| Crystal | Space group | Case | Theory | Remark | Result |
|---|---|---|---|---|---|
| w-GaN:Er with Er at 16.7% of cation sites | - | stress-free, Ga$_{40}$Er$_{8}$N$_{48}$ SQS supercell, one configuration | DFT-PBEsol | the same calculation in r2SCAN+rVV10 missed its lab check | ordinary component of the high-frequency dielectric tensor, E ⊥ c 6.22; ε$_{∞}$ parallel to c 6.37 |
| the reaction CHCHC* → C2H2* + C* on Ni/Si-terminated NiSi(111) | - | - | harmonic transition-state theory on rev-vdW-DF2 | this method missed its lab check on barriers; the surface itself rearranges; a much lower path may exist | decadic logarithm of the forward rate coefficient in s⁻¹ at 200 °C -5.3; decadic logarithm of the forward rate coefficient in s⁻¹ at 300 °C -2.1; decadic logarithm of the forward rate coefficient in s⁻¹ at 400 °C 0.2; log10(k$_{rev}$/s⁻¹) at 300 °C, per site at unit coverages 0.2 |
| bond scission in Mo(NH)Cl$_{3}$* to give MoCl$_{3}$* and NH* on a β-Mo$_{2}$N(001) slab terminated by Mo and N atoms | - | - | harmonic transition-state theory on rev-vdW-DF2 | this method missed its lab check on barriers; the program warned about an electronic state; a much lower path may exist | decadic logarithm of the forward rate coefficient in s⁻¹ at 200 °C -1.4; decadic logarithm of the forward rate coefficient in s⁻¹ at 300 °C 1.0; decadic logarithm of the forward rate coefficient in s⁻¹ at 400 °C 2.8 |
| ligand exchange [MoO$_{2}$Cl(OH)(H$_{2}$O)$_{2}$] + Cl⁻ + H⁺ ⇌ [MoO$_{2}$Cl$_{2}$(H$_{2}$O)$_{2}$] + H$_{2}$O in water | - | - | r2SCAN-D4/SMD//B3LYP-D4 with no outer waters and a literature proton hydration energy | not checked against measurements, and ωB97M-V/SMD's mean absolute error on binding constants is 8.1 log units | log10(K$_{eq}$) at T = 25 °C 4.4 |
| non-crystalline InGaZnO$_{4}$ | - | Ga atom (with a share of the trapped electrons; neighbours O at 1.90, 1.93 and 1.94 Å; nearest metal Zn at 2.49 Å; 3.8 Å from the defect) at an O vacancy (charge 0; the missing O was bonded to 2 Ga and 1 Zn; nearest metals Ga at 2.3 Å, Zn at 2.7 Å, Ga at 3.1 Å, Ga at 3.2 Å and Zn at 3.5 Å) | HSE06 ΔSCF on r2SCAN geometries | not checked against measurements; a learned potential made the glass; includes a lasting rearrangement of the glass | ΔBE(Ga 2p) relative to the Ga mean in the defect-free film -0.79 eV |
| reaction Ir(C2H4)(Cp)* → Ir(C2H4)* + (Cp)* on Ir(111) | - | - | RPBE//rev-vdW-DF2 | the barrier may be far too high, as the path may not begin at the reactant's lowest pose; DFT didn't follow the whole path | E$_{TS}$ − E$_{IS}$, with the adsorbed reactant as initial state 0.65 eV |
| alpha-Al$_{2}$O$_{3}$ | - | substitutional In impurity at the Al site (InAl), charge-neutral | PBEsol (partly with r2SCAN force constants) + T-matrix | not checked against measurements | frequency of resonant phonon scattering 4.1 THz |
| alpha-quartz SiO$_{2}$ | P3$_{2}$21 | complex formed by a substitutional F impurity at the O site and a substitutional As impurity at the Si site (FO–AsSi), charge 0, C1 symmetry, atom: the defect's F, with 1 Si as neighbours | DFT-r2SCAN | - | largest eigenvalue of the on-site force-constant matrix (all other atoms held fixed) 37.5 eV/Å²; self-force constant along the middle principal axis with the rest of the lattice frozen 4.05 eV/Å²; smallest eigenvalue of the on-site force-constant matrix with all other atoms held fixed 3.49 eV/Å² |
| oxygen vacancy near the a-Al$_{2}$O$_{3}$/a-InGaZnO$_{4}$ interface | - | layer: amorphous InGaZnO$_{4}$, distance from interface 1: 0.2 Å, bonded atoms: 1 Al + 1 Ga + 1 Zn | DFT-r2SCAN | one site in one model; a lower structure may be missing; the same calculation in HSE06 missed its lab check | effective correlation energy U (negative for negative-U behavior), charge state +1 -1.02 eV |
| fluorosilicate glass (SiOF) with 7% F (modelled as Si36F8O68) | - | one NH3 molecule, at one cell's bottleneck, centred 2.26 Å from the nearest atom of the undisturbed glass, closest contact H to O 2.19 Å | r2SCAN+rVV10 | the glass is a bond-switching model; a lower path may be missing | hop length d over the migration barrier 0.7 angstrom; maximum net displacement of a glass atom in the jump over the barrier 0.3 angstrom; migration energy E$_{m}$ for that individual jump from its shallower side, computed with coarser settings 0.01 eV; saddle-point energy of that single hop relative to its lower-energy endpoint (lower-precision settings) 0.06 eV |
| AlN(10$\bar{1}$0) with NH$_{2}$ and H coadsorbed one per site on all first-layer Al and N atoms respectively | - | band of the antisymmetric Si-C stretch of CH3 bonded to Si (mixed with the rock of CH3 bonded to Si; one mode per cell) at the reacting site after the step N-H* + SiMe3(NMe2) → N-SiMe3* + HNMe2, A$_{cell}$ = 0.9 nm² | DFT-PBEsol | the product may have lower forms | harmonic normal-mode frequency 666 cm-1 |
| pair of neutral He and Na atoms in vacuum | - | lowest-lying state found, measured from the free-atom dissociation limit | scalar-relativistic CCSD(T) | not checked against measurements | pair potential V(r) at r = 0.05 Å 4641.2 eV; pair potential V(r) at r = 0.07 Å 2992.0 eV; pair potential V(r) at r = 0.1 Å 1815.1 eV; pair potential V(r) at r = 0.125 Å 1291.4 eV; pair potential V(r) at r = 0.15 Å 956.1 eV; pair potential V(r) at r = 0.2 Å 565.5 eV |
| wurtzite ZnO with 4.17% of the anions replaced by Se | - | Zn$_{48}$O$_{46}$Se$_{2}$ supercell, zero stress | DFT (LDA) | not checked against measurements | longitudinal acoustic velocity along c (open circuit) 6.48 km s⁻¹ |
| pair of neutral Ar and Mo atoms in vacuum | - | lowest electronic state found, head-on collision, vs. center-of-mass energy | scalar-relativistic MP2 | not checked against measurements | distance of closest approach r$_{0}$ at E = 1000 eV 0.557 angstrom; distance of closest approach r$_{0}$ at E = 3000 eV 0.381 angstrom |
| reaction TiCpCl3* → Ti(cyclo[CCHCHCHCH])Cl3* + H* on Si-terminated TiSi(210) (axes b < c < a) | - | - | harmonic transition-state theory on rev-vdW-DF2 | this method missed its lab check on barriers; the barrier may be too low, as DFT didn't follow the whole path | decadic logarithm of the forward rate coefficient in s⁻¹ at 200 °C 2.3; decadic logarithm of the forward rate coefficient in s⁻¹ at 300 °C 4.2; decadic logarithm of the forward rate coefficient in s⁻¹ at 400 °C 5.5; log10 of the reactive sticking coefficient at 300 °C 0.0 |
| C | Fd$\bar{3}$m | slip by 1/2[1-10] on (111), shuffle plane, 2% in-plane biaxial compression | HSE06 on r2SCAN geometries | not checked against measurements | γ$_{us}$ (normal and lateral relaxation) 9988 mJ/m² |
| (110)-oriented silicon in which every top surface atom carries one H atom | - | etch step (*Si)(*SiH)SiF2 + HF(g) + H2O(g) → (*SiH)SiF3 + *SiH + H2O(g) (HF breaking the Si-Si back bond, with H2O as the proton's relay; once the site has reacted with 1 HF), 1.25 nm² slab model | HSE06-D3(BJ)//r2SCAN+rVV10 | r2SCAN+rVV10 missed its lab check on barriers | activation energy E$_{a}$ with respect to the adsorbed reactant state 0.87 eV; energy of the transition state with respect to the infinitely separated reactants 0.06 eV; reverse activation energy relative to the adsorbed products 1.81 eV; overall barrier height (greatest energy of any state above any preceding one, desorption steps included) 0.87 eV |
| pair of neutral S and Hg atoms in vacuum | - | lowest-lying state found, measured from the free-atom dissociation limit | scalar-relativistic ωB97M-V | not checked against measurements | pair potential V(r) at r = 0.3 Å 7520.7 eV; pair potential V(r) at r = 0.35 Å 5068.1 eV; pair potential V(r) at r = 0.4 Å 3526.1 eV; pair potential V(r) at r = 0.45 Å 2504.4 eV; pair potential V(r) at r = 0.5 Å 1818.5 eV; pair potential V(r) at r = 0.6 Å 1024.6 eV |
| clean TiN(100) surface | - | reaction RuCp2 → C10H9Ru* + H* (by C-H scission, with the H going to the surface's N; RuCp2 = bis(cyclopentadienyl)ruthenium) at a full inhibitor layer of ethanol (bound by EtOH → C2H5O* + ½ H2; 6.7 per nm²), less one molecule per cell,, slab cell with a surface area of 1.78 nm² | optB88-vdW//r2SCAN+rVV10 | not checked against measurements; a lower path may exist | energy of the transition state with respect to the separated reactants 1.71 eV; transition-state destabilization by the inhibitor (positive if raised), inhibited minus uninhibited surface at their respective best sites 1.40 eV |
| β-Ga$_{2}$O$_{3}$ | C2/m | vacancy on O's site, neutral defect on the three-coordinate oxygen site (two bonds to tetrahedral gallium), isotropic average | HSE06 (partly with r2SCAN force constants) + T-matrix and Boltzmann transport | the same calculation in r2SCAN missed its lab check; a lower structure may have been missed; this charge state may not be the stable one | phononic thermal conductivity at 300 K with 1 × 10¹⁷ defects per cubic centimeter 16.2 W/(m K); lattice thermal conductivity at 300 K for a defect concentration of 1 × 10¹⁸ cm⁻³ 16.2 W/(m K); lattice thermal conductivity κ$_{l}$ (300 K, 1e19 defects/cm³) 16.1 W/(m K); κ$_{ph}$ (T = 300 K, N$_{def}$ = 1 × 10²⁰ cm⁻³) 14.8 W/(m K); κ$_{lat}$(300 K) at a defect concentration of 1×10²¹ cm⁻³ 10.3 W/(m K) |
| amorphous oxide with a metal composition of In:Ga:Zn = 2:2:1 | - | O atom (of a hydroxyl; neighbours Ga at 2.07 Å (which has 5 O), In at 2.27 Å (5 O), In at 2.35 Å (6 O); H at 0.969 Å; 0.97 Å from the defect) at interstitial H (charge -1; as a hydroxyl; nearest metals Ga at 2.4 Å, In at 2.6 Å, In at 2.7 Å, In at 3.2 Å and In at 3.2 Å) | LAK ΔSCF on r2SCAN geometries | a learned potential made the glass; metals trap two of the electrons, and in HSE06 such forms are almost never as stable as charge +1; includes a lasting rearrangement of the glass; without the cell's charged background, about 0.2 eV higher per unit of positive charge | ΔBE(O 1s) relative to the O mean in the defect-free film 0.99 eV |
| F$_{2}$ on a β-Si$_{3}$N$_{4}$(0001) substrate with NH$_{2}$ and NH areal densities of 6.0 and 6.0 nm⁻², respectively | - | coverage 0.67 per nm², reacted: split into NH2F (with NH2 from the surface, unbound) and F (on Si), 1 F-F bond opened | rev-vdW-DF2//r2SCAN+rVV10 | not checked against measurements | reaction energy for chemisorption from the gas, with reaction at the surface (negative = exothermic) -3.92 eV |
| an O vacancy with added N near the interface of amorphous SiO2 on amorphous InGaZnO4 | - | 0.8 Å into the amorphous InGaZnO4 from interface 1 | DFT-HSE06 | one site in one model; the glass itself may hold the carrier; the passivant doesn't stay bonded at the defect; includes a wider rearrangement of the stack; an unsure charge correction; its depth differs with its charge; this method missed its lab check | thermodynamic charge-state transition energy (+4/+3) measured from the valence band top of amorphous InGaZnO$_{4}$ 1.95 eV |
| rutile TiO2 with 2 Al for Ti and 1 O vacancy in 16 formula units | - | lowest arrangement found, (110) film clamped to the lattice of IrO2, space group Cm, the ideal rutile cell's axes a ≤ b | DFT-PBEsol | not checked against measurements; the rutile cell can't hold a distortion that may lower it; for one orientation of the dopants; undoped rutile TiO2 comes out much too soft; includes local shifts around the defects | mean polar off-centring of titanium along the a axis 0.046 angstrom; avg. Ti polar shift ∥ b 0.046 angstrom; average polar displacement of Ti along c 0.166 angstrom |
| oxygen vacancy near the a-HfO$_{2}$/a-InGa$_{3}$Zn$_{2}$O$_{8}$ interface | - | 0.7 Å into the amorphous InGa3Zn2O8 from interface 1, total charge +2, reaction: H in the O vacancy + H on a nearby anion → the vacancy + H2 | HSE06 + transition-state theory with a kT/h prefactor | one path at one site in one model; the H2 is bound to the site; the reactants have a lower arrangement; not checked against measurements | log₁₀ of the forward reaction rate (s⁻¹) including zero-point energy at 125 °C -0.2; log₁₀ of the forward reaction rate (s⁻¹) including zero-point energy at 400 °C 5.4 |
| amorphous oxide with a metal composition of In:Ga:Zn = 1:3:6 | - | Ga atom (neighbours O at 1.78, 1.80 and 1.85 Å; H at 1.78 Å; nearest metal Zn at 3.04 Å; 1.78 Å from the defect) at an O vacancy holding one H (charge -1; as H on metal; the missing O was bonded to 1 Ga and 3 Zn; nearest metals Ga at 1.8 Å, Zn at 1.9 Å, Zn at 2.2 Å, Zn at 2.6 Å and Zn at 3.3 Å) | LAK ΔSCF on r2SCAN geometries | not checked against measurements; a learned potential made the glass; metals trap two of the electrons, and in HSE06 such forms are almost never as stable as charge +1; without the cell's charged background, about 0.2 eV higher per unit of positive charge | ΔBE(Ga 2p) relative to the Ga mean in the defect-free film 0.50 eV |
| hydroxylated anatase-phase TiO$_{2}$(001) at a terminal OH density of 4.7 nm⁻² | - | etch step *Ti + *OH + HCl(g) + H2O(g) → *Ti-Cl + H2O(g) + H2O(g) (HCl turning OH into H2O, with H2O as the proton's relay), A = 1.28 nm² per surface cell | RPBE//r2SCAN+rVV10 | not checked against measurements; a barrierless path may exist; a higher saddle may lie on the way; the saddle covers only a later part of the step | activation barrier from the start of the path 0.45 eV; E$_{TS}$ − E$_{separated}$ reactants -0.03 eV; overall barrier height with desorption, max(E$_{j}$ − E$_{i}$) for state j after state i 0.52 eV |
| gas-phase reaction HfI4 + SiH3NHSiH3 → Hf(N(SiH3)2)I3 + HI | - | second reactant: a molecular model of an imide bridge; surface modeled: silicon nitride | CCSD(T)//ωB97X-D3(BJ) | not checked against measurements; the new group bends back onto the metal, which a surface may not allow | enthalpy of reaction at 298 K 33.1 kJ/mol |
| an isolated pair of neutral Au atoms | - | lowest electronic state found, relative to the separate atoms | scalar-relativistic MP2 | not checked against measurements | pair potential V(r) at r = 1.4 Å 62.02 eV; pair potential V(r) at r = 1.5 Å 39.02 eV; pair potential V(r) at r = 1.6 Å 23.97 eV; pair potential V(r) at r = 1.8 Å 7.676 eV; pair potential V(r) at r = 2 Å 0.812 eV; pair potential V(r) at r = 2.2 Å -1.773 eV |
| asymmetric 52.2° grain boundary (3 -4 0)/(2 -11 10) (Σ75) in fcc Ag | - | - | DFT-r2SCAN | a lower structure may exist; may depend on the cell's size | largest-hole radius (distance to nearest atomic nucleus) 2.31 angstrom |
| CoSi | P2$_{1}$3 | free-standing 1.75 nm thick (100) film, thickness: 32 atomic layers, termination on both faces: Co/Si cut 0.87 Å above the next Co/Si layer, temperature: 300 K, current direction: less conductive in-plane <100> | PBEsol + non-self-consistent spin-orbit coupling on rescaled r2SCAN geometries | not checked against measurements; functionals differ widely on its moments | width-normalized ballistic conductance at ΔE$_{F}$ = -0.2 eV 5.14 G₀/nm; width-normalized ballistic conductance at ΔE$_{F}$ = -0.1 eV 4.15 G₀/nm; width-normalized ballistic conductance at ΔE$_{F}$ = +0.1 eV 4.98 G₀/nm; width-normalized ballistic conductance at ΔE$_{F}$ = +0.2 eV 4.18 G₀/nm |
| aminated monoclinic HfO2(001), with 3.8 bridging NH2 and 3.8 bridging OH per nm² | - | band of the bend of OH bonded to two Hf (the higher in wavenumber of 2 such; 4 modes per cell), A$_{cell}$ = 1.1 nm² | r2SCAN+rVV10 | such values missed their lab check in r2SCAN+rVV10 | intensity-weighted mean harmonic frequency 1215 cm-1; harmonic wavenumber after deuteration (H → D) 876 cm-1 |